LDA predicts that NbVFe6 (P-6m2) has a net magnetic moment μ of 0.5 μ_B/atom. HISS gives Ti4MoGeSi2 (Imm2) a V/N of 15 Å³/atom. r²SCAN-L predicts that Ca2SiTe4 (#74) (Imma configuration, 62% heteroatomic pairs) (remark: doubtful: it includes the strain energy of another functional's geometry) has a formation enthalpy of -0.7 eV atom⁻¹. r²SCAN+D3(BJ) gives Sn2H2Cl4 (#14) a formation enthalpy of -0.7 eV atom⁻¹. rVV10 gives C44H34N2S6 (#2) a ρ_calc of 1.509 g/cm3, an average nearest-neighbor distance of 1.217 angstrom, a lattice constant a of 4.247 angstrom, a lattice parameter b of 13.50 angstrom, a lattice parameter c of 16.03 angstrom and an avg. 1NN shell distance (S site) of 1.736 angstrom. B3LYP gives Hg3SeTe2 (#119) (at 4 GPa) a calculated smallest valence-to-conduction band gap at the same k-point of 0.257 eV. HLE16 gives Zn2BaO3 (#71) (lattice fixed to that of SrZn2O3) a calculated smallest valence-to-conduction band gap at the same k-point of 3.717 eV. PET-OMat-S (machine-learned potential) gives TaTiVMo5 (I4mm) a G_Hill of 54.65 GPa, a Young's modulus (Voigt–Reuss–Hill average) of 151.0 GPa, an elastic modulus C11 of 283.8 GPa, an elastic modulus C12 of 198.4 GPa, an elastic modulus C13 of 155.9 GPa and an elastic modulus C33 of 325.0 GPa.